Computed values

DFT-r2SCAN gives a strontium atom occupying a rubidium lattice site in IrK2RbH6 in Fm-3m (1/4 substitution) (remark: doubtful) a net spin moment of the cell of 0.406 μB and a largest spin moment on one atom of 0.051 μB.
DFT (LDA) predicts that GaCuBe2Se4 in I-42m has a mean electron mass of 0.15 electron masses.
r²SCAN+SOC predicts that a neutral vacancy on the iridium sublattice (next to 6 Ir and 6 Ru) in Ir5Ru4 in I4/mmm (Ru-rich case, periodic cell with 27 atoms) (remark: doubtful: it includes the strain energy of another functional's geometry) has a defect formation energy of 2.6 eV.
BEEF-vdW predicts that a (101) slab of FeNi in I4_1/amd (d_slab = 12.5 Å) has a net moment of 1.7 μB per atom.
DFT-r2SCAN predicts that an iridium atom occupying a vanadium lattice site (site 1 of 2) in VInO4-I (1/4 substitution) has a net spin moment of the cell of 2 μB.
HISS gives a (11-20) slab of GaAcF6 in R-3m (d_slab = 3.6 Å) a theoretical smallest direct gap of 8.975 eV.
BEEF-vdW gives HfBi2SrO6 in R3 (remark: doubtful: it includes the strain energy of another functional's geometry) an energy of formation of -2.3 eV per atom.
WC predicts that Al2CuPd2Y3Mg in Amm2 has a density of states within about 0.4 eV of the Fermi level of 0.633 states/eV per atom.
DFT-PBEsol predicts that Au2NpGe2 in Fmmm (remark: not the ground state) has a net moment of 0.8 μB per atom.
DFT-r2SCAN predicts that a neutral cerium antisite on the gallium site (next to 5 Ga) in Ga6PdCe in P4/mmm (periodic cell with 32 atoms) (remark: doubtful: the cells may be in different spin or electronic states, so their differences needn't come from the stated change) has a net spin moment of the cell of 4.719 μB.
DFT-PBEsol gives the (001) surface of MgTbNi in Cmcm (9.8 Å film) a mean distance to the nearest neighbour of 2.612 Å, a distance between the film's outermost nuclei of 8.149 Å and a shortest distance between two atoms of 2.428 Å.
DFT-HSE06 gives a neutral aluminum antisite on the nickel site in AlNiCoNb in F-43m (32-atom supercell, elemental reference states) (remark: doubtful: it includes the strain energy of another functional's geometry) a defect formation energy of 1.4 eV.
BEEF-vdW predicts that L12 Pt3Sn in Pm-3m has a density of states within about 0.4 eV of the Fermi level of 0.357 states/eV per atom.
HISS gives the (010) surface of Ti4W in P21/m (4.6 Å film) a work function of 4.5 eV.
DFT-r2SCAN predicts that a neutral vacancy on the germanium sublattice (site 4 of 12) in SnGe6Si in Cm (periodic cell with 32 atoms) has a density of states within about 0.4 eV of the Fermi level of 0.135 states/eV per atom.
DFT-HSE06 gives orthorhombic AgCsCl2 a theoretical smallest direct gap of 4.057 eV.
optB88-vdW predicts that a neutral Ta-on-Se antisite (next to 1 Sn and 2 Ta) in HfTa2SnSe8 in P2/m (36-atom cell) has a density of states within about 0.4 eV of the Fermi level of 0.306 states/eV per atom.
DFT-PBEsol predicts that a sodium atom occupying a molybdenum lattice site in beta-MoB2 (1/8 substitution) has a density of states within about 0.4 eV of the Fermi level of 0.256 states/eV per atom.
optB88-vdW predicts that a neutral vacancy on the tellurium sublattice (next to 3 Ta) in TaZrS2Te2 in P3m1 (24-atom supercell, elemental reference states) (remark: doubtful: it includes the strain energy of another functional's geometry) has a defect formation energy of 1.7 eV.
DFT-HSE06 gives a cobalt atom occupying an iridium lattice site in IrCa4 in Pm-3m (1/8 substitution) a density of states within about 0.4 eV of the Fermi level of 0.519 states/eV per atom.
BEEF-vdW predicts that MoVSi in P-62m (remark: doubtful: it includes the strain energy of another functional's geometry) has an energy of formation of -0.4 eV per atom.
DFT-r2SCAN predicts that a cobalt atom occupying a nickel lattice site in NiCuO2 in P6_3/mmc (1/8 substitution) has a lattice constant a of 2.906 Å, a lattice constant c of 11.25 Å, a mean distance from the doped site to its 6 nearest neighbours of 1.905 Å and a change in volume per atom of -0.596 %.
DFT-HSE06 predicts that an arsenic atom occupying a phosphorus lattice site (next to 2 P and 2 W) in WP4 in C2/c (1/24 substitution) has a density of states within about 0.4 eV of the Fermi level of 0.070 states/eV per atom.
DFT-PBEsol predicts that a nickel atom occupying a rhodium lattice site in C15 Rh2Pu (1/16 substitution) has a density of states within about 0.4 eV of the Fermi level of 2.208 states/eV per atom, a spin polarisation near the Fermi level of 75.52 %, a net spin moment of the cell of 38.56 μB and a largest spin moment on one atom of 4.806 μB.